Simulation summary

α-cristobalite SiO2(101) with 4.9 single silanols per nm², band of the rock of CH2 bonded to two C (the lower in wavenumber of 2 such; one mode per cell) at the reacting site after the step O-H* + Ir(MeCp)(chd) → O-Ir(chd)* + MeCpH (chd = 1,3-cyclohexadiene), 1.6 nm² cell by PBEsol (remark: such values missed their lab check in r2SCAN+rVV10; the product may have lower forms) -> band position (harmonic approximation) 762 cm^-1
clean Ru(0001) surface, band of the antisymmetric C-H stretch of CH3 bonded to Al and Ru (one mode per cell) at the reacting site after the step AlMe3 → AlMe2* + Me*, 1.0 nm² surface cell by rev-vdW-DF2 (remark: such values missed their lab check in r2SCAN+rVV10; the product may have lower forms) -> band position (harmonic approximation) 2953 cm^-1